Calculated properties

compound  case  functional  nuclear quadrupole coupling constant (NQCC) of gallium-69 [MHz]  spin density integrated over the atom's Voronoi cell [electrons]
alpha-GaN  pair made of magnesium incorporated on the gallium sublattice and fluorine at an interstitial site, charge -1, spin 1/2, about Cs symmetry, nucleus: Ga with 4 N at 1.95 to 1.96 Å, 1.95 Å from the atom with the most spin, mean of 2 alike  PBEsol on HSE06 geometries  16.9  -0.005